First-principles data

## amorphous In-Ga-Zn oxide (In:Ga:Zn = 1:3:2), Ga atom (bonded to 5 O; to 4 O without the defect; 2.37 Å from the defect) at interstitial H (charge +1; as a hydroxyl; nearest metals Ga at 2.4 Å, Zn at 2.6 Å, In at 3.0 Å, Ga at 3.1 Å and Zn at 3.3 Å)
HSE06 on r2SCAN geometries results
remark: such values missed their lab check; a learned potential made the glass; the sign means little, as η is near 1
nuclear quadrupole coupling constant C_Q of ⁷¹Ga: 13.7 MHz